DFT results

## weberite-type Gd3NbO7 (space group Cmcm), neutral point defect V_Gd, 8g site at (0.23, 0.27, 0.25), under Gd-rich conditions
r2SCAN meta-GGA results
energy of formation: 11.82 eV

## Mn23C6 (space group Fm-3m), neutral Mn vacancy, site 4a at 0 0 0, Mn-rich
r2SCAN meta-GGA results
energy of formation: 0.13 eV